the indium aluminum gallium arsenide InAlGa₂As₄ (space group Cm) was studied in HISS (remark: doubtful: it includes the strain energy of another functional's geometry), where its energy relative to the composition-weighted average of InAl₃As₄ and InGa₃As₄ in their Cm forms equals 1.152 meV atom⁻¹.